Simulation summary

1. monoclinic Cu2CdSiS3Se (010) in Cm, film thickness 11.6 Å: PET-OMat-S (machine-learned potential) surface energy 0.5 J/m^2
2. tetragonal Nb3Al2 (100) in P4/mbm, film thickness 10.4 Å: GGA-PBEsol surface energy 2.6 J/m^2
3. ZrNiGe in P63mc, (11-20) surface, 6.1 Å film: GGA-PBEsol surface energy 2.3 J/m^2
4. orthorhombic Ga3N2P (100) in Imm2, film thickness 8.5 Å: r²SCAN+D3(BJ) surface energy 1.3 J/m^2
5. trigonal FeIr2 (11-20) in P-3m1, film thickness 5.3 Å: HSE (remark: doubtful: it includes the strain energy of another functional's geometry) surface energy 2.8 J/m^2
6. monoclinic Sc3In2Te6 (010) in C2/m, film thickness 12.3 Å: r²SCAN surface energy 0.6 J/m^2
7. VSn2 in I4/mcm, (101) surface, 10.3 Å film: HSE12s (remark: doubtful: it includes the strain energy of another functional's geometry) surface energy 1.0 J/m^2
8. orthorhombic Hf3Mo2Pd (010) in Cmmm, film thickness 6.9 Å: HISS (remark: doubtful: it includes the strain energy of another functional's geometry) surface energy 2.9 J/m^2
9. SrZrPd2 in P4/mmm, (110) surface, 9.6 Å film: mBEEF (remark: doubtful: it includes the strain energy of another functional's geometry) surface energy 0.8 J/m^2
10. monoclinic ordered Sn0.4Si0.2Ge0.4 (010) in C2/m, film thickness 5.7 Å: r²SCAN surface energy 0.6 J/m^2
11. La2CoAlO6 in R-3, (11-20) surface, 8.0 Å film: r²SCAN+rVV10 surface energy 1.8 J/m^2
12. trigonal Co2NiCu (11-20) in P3m1, film thickness 6.2 Å: HSE (remark: doubtful: it includes the strain energy of another functional's geometry) surface energy 1.5 J/m^2
13. tetragonal CaFePN (100) in P4/nmm, film thickness 7.3 Å: r²SCAN (remark: doubtful) surface energy 1.6 J/m^2
14. W4Mo4Cr in Fmmm, (100) surface, 8.8 Å film: HSE (remark: doubtful: it includes the strain energy of another functional's geometry) surface energy 3.5 J/m^2
15. tetragonal In2GeTe (110) in I-42d, film thickness 9.0 Å: HSE surface energy 0.4 J/m^2
16. orthorhombic Au3Sn2 (010) in Fdd2, film thickness 7.0 Å: r²SCAN surface energy 0.5 J/m^2
17. rhombohedral Ag2Cu3 (0001) in R-3m, film thickness 10.7 Å: r²SCAN+SOC (remark: doubtful: it includes the strain energy of another functional's geometry) surface energy 0.8 J/m^2
18. Sr2Pt2Al3 in C2/m, (100) surface, 14.6 Å film: r²SCAN+SOC (remark: doubtful: it includes the strain energy of another functional's geometry) surface energy 1.1 J/m^2
19. CaAl2Si2-type BaMg2As2 in P-3m1, (11-20) surface, 13.4 Å film: GGA-PBEsol surface energy 0.7 J/m^2
20. CaRhCoP2 in I-4m2, (100) surface, 7.8 Å film: PET-OMat-S (machine-learned potential) surface energy 1.0 J/m^2
21. cubic Sc6Sn2O (111) in Fm-3m, film thickness 15.3 Å: GGA-PBEsol surface energy 1.3 J/m^2
22. hexagonal Mo3Ru2Ni (11-20) in P-6m2, film thickness 6.8 Å: r²SCAN surface energy 2.7 J/m^2
23. tetragonal Nb6NiCu (100) in I4/mmm, film thickness 11.6 Å: WC (remark: doubtful: it includes the strain energy of another functional's geometry) surface energy 2.4 J/m^2
24. orthorhombic Ga3NPAs (010) in Imm2, film thickness 5.5 Å: GGA-PBEsol surface energy 0.9 J/m^2
25. tetragonal RhNi3 (100) in I4/mmm, film thickness 5.3 Å: SevenNet-l3i5 (machine-learned potential) surface energy 2.1 J/m^2
26. monoclinic TiSnS4 (001) in P2_1/c, film thickness 12.2 Å: r²SCAN surface energy -0.2 J/m^2
27. monoclinic Sn3Se4 (110) in C2/m, film thickness 7.6 Å: r²SCAN surface energy 0.2 J/m^2
28. orthorhombic Zr4Co (010) in Ibam, film thickness 18.9 Å: r²SCAN surface energy 1.6 J/m^2
29. NiSnSb2 in P3m1, (11-20) surface, 6.1 Å film: BLYP surface energy 0.3 J/m^2
30. triclinic LiInF3 (001) in P-1, film thickness 13.2 Å: r²SCAN (remark: doubtful: it includes the strain energy of another functional's geometry) surface energy 1.3 J/m^2
31. orthorhombic Sc3NiZn2 (010) in Cmmm, film thickness 20.6 Å: HSE (remark: doubtful: it includes the strain energy of another functional's geometry) surface energy 1.4 J/m^2
32. corundum-type diindium trioxide (0001) in R-3c, film thickness 9.7 Å: GGA-PBEsol surface energy 1.2 J/m^2